r2SCAN predicts that PbV2O6 in #12 has a conduction-band density of states effective mass of 12.23 mₑ, a m*e along the lightest axis of 4.24 mₑ, a heaviest principal electron mass of 26.27 mₑ, a splitting between the lowest and next conduction bands at the conduction band minimum of 0.34 eV, a valence-band DOS effective mass of 5.00 mₑ and a smallest principal effective mass of holes of 1.83 mₑ. r2SCAN+rVV10 gives CsSnCl3 in #161 a conduction-band density of states effective mass of 2.96 mₑ, a m*e along the lightest axis of 0.95 mₑ, a heaviest principal electron mass of 1.32 mₑ, a splitting between the lowest and next conduction bands at the conduction band minimum of 0.15 eV, a valence-band DOS effective mass of 0.81 mₑ and a smallest principal effective mass of holes of 0.78 mₑ. r2SCAN gives dolomite-type Mg0.5Cd0.5CO3 in #148 a conduction-band density of states effective mass of 1.35 mₑ, a m*e along the lightest axis of 0.64 mₑ, a heaviest principal electron mass of 6.24 mₑ, a splitting between the lowest and next conduction bands at the conduction band minimum of 1.55 eV, a valence-band DOS effective mass of 14.63 mₑ and a smallest principal effective mass of holes of 2.47 mₑ. r2SCAN+rVV10 gives KSH in #160 a conduction-band density of states effective mass of 0.39 mₑ, a m*e along the lightest axis of 0.40 mₑ, a heaviest principal electron mass of 0.41 mₑ, a splitting between the lowest and next conduction bands at the conduction band minimum of 2.43 eV, a valence-band DOS effective mass of 2.81 mₑ and a smallest principal effective mass of holes of 1.82 mₑ. r2SCAN+rVV10 gives OsGaAl in #129 a conduction-band density of states effective mass of 1.48 mₑ, a m*e along the lightest axis of 0.46 mₑ, a heaviest principal electron mass of 0.62 mₑ, a splitting between the lowest and next conduction bands at the conduction band minimum of 1.90 eV, a valence-band DOS effective mass of 0.56 mₑ and a smallest principal effective mass of holes of 0.14 mₑ. r2SCAN+U predicts that InCrO3 in Pnma has a conduction-band density of states effective mass of 0.35 mₑ, a minimum energy separation to the next conduction band for states near the CBM of 0.96 eV, a m*e along the lightest axis of 0.32 mₑ, a heaviest principal electron mass of 0.41 mₑ, a splitting between the lowest and next conduction bands at the conduction band minimum of 1.06 eV and a valence-band DOS effective mass of 3.89 mₑ. r2SCAN+rVV10 predicts that BaCrTe2 in Cmcm has a conduction-band density of states effective mass of 0.64 mₑ, a m*e along the lightest axis of 0.40 mₑ, a heaviest principal electron mass of 1.58 mₑ, a splitting between the lowest and next conduction bands at the conduction band minimum of 0.54 eV, a valence-band DOS effective mass of 1.05 mₑ and a smallest principal effective mass of holes of 0.37 mₑ. r2SCAN gives MgSn(BO3)2 in #148 a conduction-band density of states effective mass of 0.75 mₑ, a m*e along the lightest axis of 0.58 mₑ, a heaviest principal electron mass of 1.39 mₑ, a splitting between the lowest and next conduction bands at the conduction band minimum of 2.77 eV, a valence-band DOS effective mass of 12.60 mₑ and a smallest principal effective mass of holes of 2.52 mₑ. r2SCAN predicts that BiBO3 in Cc has a conduction-band density of states effective mass of 0.91 mₑ, a m*e along the lightest axis of 0.79 mₑ, a heaviest principal electron mass of 1.16 mₑ, a splitting between the lowest and next conduction bands at the conduction band minimum of 0.94 eV, a valence-band DOS effective mass of 4.83 mₑ and a smallest principal effective mass of holes of 1.01 mₑ. r2SCAN gives NaNbO2 in P63/mmc a conduction-band density of states effective mass of 4.48 mₑ, a m*e along the lightest axis of 1.23 mₑ, a heaviest principal electron mass of 1.81 mₑ, a splitting between the lowest and next conduction bands at the conduction band minimum of 0.33 eV, a valence-band DOS effective mass of 0.76 mₑ and a smallest principal effective mass of holes of 0.59 mₑ. r2SCAN predicts that beta-HfNBr in #166 has a conduction-band density of states effective mass of 3.03 mₑ, a lightest-direction me* (r2SCAN) of 0.60 mₑ, a heaviest principal electron mass of 33 mₑ, a splitting between the lowest and next conduction bands at the conduction band minimum of 1.28 eV, a valence-band DOS effective mass of 1.36 mₑ and a smallest principal effective mass of holes of 0.56 mₑ. r2SCAN+rVV10 gives HfSn2SeS5 in #156 a conduction-band density of states effective mass of 1.72 mₑ, a m*e along the lightest axis of 0.38 mₑ, a heaviest principal electron mass of 4.23 mₑ, a splitting between the lowest and next conduction bands at the conduction band minimum of 0.22 eV, a valence-band DOS effective mass of 1.22 mₑ and a smallest principal effective mass of holes of 0.29 mₑ. r2SCAN gives Si3P2 in #74 a conduction-band density of states effective mass of 0.50 mₑ, a m*e along the lightest axis of 0.14 mₑ, a heaviest principal electron mass of 1.43 mₑ, a splitting between the lowest and next conduction bands at the conduction band minimum of 0.66 eV, a valence-band DOS effective mass of 0.83 mₑ and a smallest principal effective mass of holes of 0.14 mₑ. r2SCAN predicts that AgBiSCl2 in #63 has a conduction-band density of states effective mass of 0.692 mₑ, a m*e along the lightest axis of 0.199 mₑ, a heaviest principal electron mass of 4.302 mₑ, a splitting between the lowest and next conduction bands at the conduction band minimum of 0.86 eV, a valence-band DOS effective mass of 1.604 mₑ and a smallest principal effective mass of holes of 0.928 mₑ. In the lab, Si3N4 (amorphous) shows an electron mass of 0.5 m_e (film, approximate value). r2SCAN gives willemite-II Si3N4 in I-43d a conduction-band density of states effective mass of 3.89 mₑ, a m*e along the lightest axis of 0.80 mₑ, a heaviest principal electron mass of 0.80 mₑ, a splitting between the lowest and next conduction bands at the conduction band minimum of 0.13 eV, a valence-band DOS effective mass of 16.57 mₑ and a smallest principal effective mass of holes of 1.46 mₑ. r2SCAN predicts that BaSr2SiO in Imma has a conduction-band density of states effective mass of 1.22 mₑ, a m*e along the lightest axis of 0.48 mₑ, a heaviest principal electron mass of 0.65 mₑ, a splitting between the lowest and next conduction bands at the conduction band minimum of 0.00 eV, a valence-band DOS effective mass of 0.55 mₑ and a smallest principal effective mass of holes of 0.18 mₑ. r2SCAN+D4 predicts that HgCdO2 in C2/m has a conduction-band density of states effective mass of 0.54 mₑ, a minimum energy separation to the next conduction band for states near the CBM of 3.74 eV, a m*e along the lightest axis of 0.29 mₑ, a heaviest principal electron mass of 1.04 mₑ, a splitting between the lowest and next conduction bands at the conduction band minimum of 3.89 eV and a valence-band DOS effective mass of 2.69 mₑ. r2SCAN gives LiAl7Si2N10 in #4 a conduction-band density of states effective mass of 0.43 mₑ, a m*e along the lightest axis of 0.34 mₑ, a heaviest principal electron mass of 1.27 mₑ, a splitting between the lowest and next conduction bands at the conduction band minimum of 0.56 eV, a valence-band DOS effective mass of 11.00 mₑ and a smallest principal effective mass of holes of 5.21 mₑ. r2SCAN gives PbInBr3 in #148 a conduction-band density of states effective mass of 3.976 mₑ, a m*e along the lightest axis of 0.858 mₑ, a heaviest principal electron mass of 1.448 mₑ, a splitting between the lowest and next conduction bands at the conduction band minimum of 0.44 eV, a valence-band DOS effective mass of 1.374 mₑ and a smallest principal effective mass of holes of 0.811 mₑ. r2SCAN gives Rb2AsP2 in #69 a conduction-band density of states effective mass of 1.469 mₑ, a m*e along the lightest axis of 0.78 mₑ, a heaviest principal electron mass of 1.50 mₑ, a splitting between the lowest and next conduction bands at the conduction band minimum of 0.30 eV, a valence-band DOS effective mass of 0.877 mₑ and a smallest principal effective mass of holes of 0.508 mₑ. r2SCAN predicts that TlCuMnSe2 in #119 has a conduction-band density of states effective mass of 0.43 mₑ, a m*e along the lightest axis of 0.30 mₑ, a heaviest principal electron mass of 0.97 mₑ, a splitting between the lowest and next conduction bands at the conduction band minimum of 0.17 eV, a valence-band DOS effective mass of 2.43 mₑ and a smallest principal effective mass of holes of 0.68 mₑ. r2SCAN gives Ca2CdP2 in #36 a conduction-band density of states effective mass of 0.76 mₑ, a m*e along the lightest axis of 0.20 mₑ, a heaviest principal electron mass of 1.37 mₑ, a splitting between the lowest and next conduction bands at the conduction band minimum of 1.03 eV, a valence-band DOS effective mass of 0.63 mₑ and a smallest principal effective mass of holes of 0.24 mₑ. r2SCAN gives Be2SiS4 in I-4 a conduction-band density of states effective mass of 0.44 mₑ, a m*e along the lightest axis of 0.31 mₑ, a heaviest principal electron mass of 0.93 mₑ, a splitting between the lowest and next conduction bands at the conduction band minimum of 1.00 eV, a valence-band DOS effective mass of 6.37 mₑ and a smallest principal effective mass of holes of 0.90 mₑ. In the lab, InS (orthorhombic, Pnnm) shows an electron mass of 0.4 m_e. r2SCAN gives InS in #12 a conduction-band density of states effective mass of 0.51 mₑ, a m*e along the lightest axis of 0.19 mₑ, a heaviest principal electron mass of 0.44 mₑ, a splitting between the lowest and next conduction bands at the conduction band minimum of 2.42 eV, a valence-band DOS effective mass of 0.65 mₑ and a smallest principal effective mass of holes of 0.28 mₑ. r2SCAN gives Ca2Sn2S3I2 in P-3m1 a conduction-band density of states effective mass of 0.52 mₑ, a m*e along the lightest axis of 0.32 mₑ, a heaviest principal electron mass of 3.32 mₑ, a splitting between the lowest and next conduction bands at the conduction band minimum of 1.21 eV, a valence-band DOS effective mass of 0.51 mₑ and a smallest principal effective mass of holes of 0.48 mₑ. r2SCAN predicts that AgLuSe2 in P212121 has a conduction-band density of states effective mass of 1.09 mₑ, a m*e along the lightest axis of 0.38 mₑ, a heaviest principal electron mass of 2.07 mₑ, a splitting between the lowest and next conduction bands at the conduction band minimum of 0.05 eV, a valence-band DOS effective mass of 0.63 mₑ and a smallest principal effective mass of holes of 0.45 mₑ. r2SCAN+rVV10 predicts that tetragonal perovskite KCrF3 has a conduction-band density of states effective mass of 8.88 mₑ, a m*e along the lightest axis of 1.18 mₑ, a heaviest principal electron mass of 8.48 mₑ, a splitting between the lowest and next conduction bands at the conduction band minimum of 0.31 eV, a valence-band DOS effective mass of 12.28 mₑ and a smallest principal effective mass of holes of 2.46 mₑ. r2SCAN+rVV10 predicts that CdI2-type Zn(OH)2 has a conduction-band density of states effective mass of 0.36 mₑ, a m*e along the lightest axis of 0.33 mₑ, a heaviest principal electron mass of 0.45 mₑ, a splitting between the lowest and next conduction bands at the conduction band minimum of 4.18 eV, a valence-band DOS effective mass of 6.02 mₑ and a smallest principal effective mass of holes of 1.09 mₑ. r2SCAN predicts that Sn3Se2I2 in #166 has a conduction-band density of states effective mass of 0.28 mₑ, a m*e along the lightest axis of 0.30 mₑ, a heaviest principal electron mass of 0.35 mₑ, a splitting between the lowest and next conduction bands at the conduction band minimum of 0.82 eV, a valence-band DOS effective mass of 0.16 mₑ and a smallest principal effective mass of holes of 0.13 mₑ. r2SCAN gives Cr2SeS2 in #2 a conduction-band density of states effective mass of 1.53 mₑ, a m*e along the lightest axis of 0.69 mₑ, a heaviest principal electron mass of 3.54 mₑ, a splitting between the lowest and next conduction bands at the conduction band minimum of 0.09 eV, a valence-band DOS effective mass of 0.79 mₑ and a smallest principal effective mass of holes of 0.19 mₑ. r2SCAN+rVV10 gives shcherbinaite (V2O5) a conduction-band density of states effective mass of 3.10 mₑ, a m*e along the lightest axis of 1.74 mₑ, a heaviest principal electron mass of 5.74 mₑ, a splitting between the lowest and next conduction bands at the conduction band minimum of 0.16 eV, a valence-band DOS effective mass of 5.46 mₑ and a smallest principal effective mass of holes of 1.15 mₑ. r2SCAN gives CuGaSnSe4 in #82 a conduction-band density of states effective mass of 0.15 mₑ, a m*e along the lightest axis of 0.15 mₑ, a heaviest principal electron mass of 0.19 mₑ, a splitting between the lowest and next conduction bands at the conduction band minimum of 1.53 eV, a valence-band DOS effective mass of 1.88 mₑ and a smallest principal effective mass of holes of 0.90 mₑ.